Compound; Space group; System; Functional; Remark; Result
β-trisilicon tetranitride; -; complex of O in an interstitial position and H in an interstitial position (O_{i}–H_{i}), net spin 1 μB at charge 0 and 0 μB at charge -1, in a metastable form at charge -1; hybrid DFT (HSE06); one charge is never the lowest (negative U); "mass-weighted displacement ΔQ between the charge states (0/-1) 2.37 amu^½ Å; largest displacement of an atom between the charge states (0/-1) 0.31 Å"
A-lanthanum sesquioxide; -; Zn-on-La substitution (Zn_{La}), net spin 0 μB at charge -1 and 1 μB at charge -2; hybrid DFT (HSE06); one charge is never the lowest (negative U); "mass-weighted displacement ΔQ between the charge states (-1/-2) 6.55 amu^½ Å; largest displacement of an atom between the charge states (-1/-2) 0.70 Å"
Si2N2O; Cmc21; Sn on Si's site, net spin 0 μB at charge 0 and 1 μB at charge -1; HISS; one charge is never the lowest (negative U); "mass-weighted displacement ΔQ between the charge states (0/-1) 4.68 amu^½ Å; largest displacement of an atom between the charge states (0/-1) 0.61 Å"
α-quartz silicon(IV) oxide; -; Cu in an interstitial position (Cu_{i}), net spin 0 μB at charge +1 and 1 μB at charge 0; hybrid DFT (HSE06); one charge is never the lowest (negative U); "mass-weighted displacement ΔQ between the charge states (+1/0) 8.94 amu^½ Å; largest displacement of an atom between the charge states (+1/0) 0.93 Å"
wurtzite GaN; P63mc; Os on Ga's site, net spin 1 μB at charge +2 and 0 μB at charge +1; DFT (r2SCAN); -; "mass-weighted displacement ΔQ between the charge states (+2/+1) 1.30 amu^½ Å; largest displacement of an atom between the charge states (+2/+1) 0.07 Å"
ZB indium monophosphide; -; O-on-P substitution (O_{P}), net spin 0 μB at charge +1 and 1 μB at charge 0; hybrid DFT (HSE06); -; "mass-weighted displacement ΔQ between the charge states (+1/0) 1.38 amu^½ Å; largest displacement of an atom between the charge states (+1/0) 0.05 Å"
germanium-I; -; complex of a Si substitutional and a N substitutional (Si_{Ge}–N_{Ge}), net spin 1 μB at charge 0 and 0 μB at charge -1; HISS; -; "mass-weighted displacement ΔQ between the charge states (0/-1) 3.66 amu^½ Å; largest displacement of an atom between the charge states (0/-1) 0.33 Å"
monoclinic hafnium(IV) oxide; No. 14; native O interstitial (O_{i}), net spin 1 μB at charge -1 and 0 μB at charge -2; DD-r2SCAN; one charge is never the lowest (negative U); "mass-weighted displacement ΔQ between the charge states (-1/-2) 4.35 amu^½ Å; largest displacement of an atom between the charge states (-1/-2) 0.35 Å"
4H-carborundum; No. 186; Pt in an interstitial position (Pt_{i}), net spin 0 μB at charge +2 and 1 μB at charge +1; DD-r2SCAN; -; "mass-weighted displacement ΔQ between the charge states (+2/+1) 3.06 amu^½ Å; largest displacement of an atom between the charge states (+2/+1) 0.37 Å"
alpha-Al2O3; R-3c; interstitial Ru, net spin 1 μB at charge +1 and 2 μB at charge 0; HISS; the spin is unsure; "mass-weighted displacement ΔQ between the charge states (+1/0) 1.58 amu^½ Å; largest displacement of an atom between the charge states (+1/0) 0.14 Å"
O vacancy near the amorphous Al2O3/amorphous In3GaZn2O8 interface; -; 3.9 Å into the amorphous In3GaZn2O8 from interface 1, at a site bonded to 1 Ga + 2 In + 1 Zn; hybrid DFT (HSE06); "one site in one model; one charge is only metastable; the glass itself may hold the carrier; the defect moves or rebonds away from this site; not converged with the cell's size; a lower structure may be missing; this method missed its lab check; includes rebonding"; mass-weighted displacement ΔQ between the charge states (+2/0) 36.8 amu^½ Å
wurtzite AlN; P63mc; Ge on N's site, net spin 1 μB at charge 0 and 0 μB at charge -1; HISS; -; "mass-weighted displacement ΔQ between the charge states (0/-1) 1.53 amu^½ Å; largest displacement of an atom between the charge states (0/-1) 0.12 Å"
monoclinic zirconium(IV) oxide; -; Re-on-Zr substitution (Re_{Zr}), net spin 3 μB at charge 0 and 2 μB at charge -1; DD-r2SCAN; -; "mass-weighted displacement ΔQ between the charge states (0/-1) 1.31 amu^½ Å; largest displacement of an atom between the charge states (0/-1) 0.14 Å"
interstitial H near the interface of SiO2 on Si0.75Ge0.25(110) strained to Si; -; 0.1 Å into the Si0.75Ge0.25 from interface 2, bonded to 1 O at charge +1, bonded to 1 Si at charge -1; hybrid DFT (HSE06); "one site in one model; a metastable level; its depth differs with its charge; this method missed its lab check; includes rebonding"; mass-weighted displacement ΔQ between the charge states (+1/0) 6.0 amu^½ Å
diamond cubic elemental silicon; -; complex of a single vacancy and a Sn substitutional (v_{Si}–Sn_{Si}), net spin 1 μB at charge +1 and 2 μB at charge 0; hybrid DFT (HSE06); "it has rearranged away from the named sites; the spin is unsure"; "mass-weighted displacement ΔQ between the charge states (+1/0) 0.67 amu^½ Å; largest displacement of an atom between the charge states (+1/0) 0.04 Å"
interstitial H near the interface of nitrided SiO2 on 4H-SiC(11-20); -; 5.5 Å into the amorphous SiO2 from interface 1, bonded to 1 O at charge +1, bonded to 1 Si at charge -1; hybrid DFT (HSE06); "one site in one model; its depth differs with its charge; this method missed its lab check; includes rebonding"; mass-weighted displacement ΔQ between the charge states (+1/-1) 7.7 amu^½ Å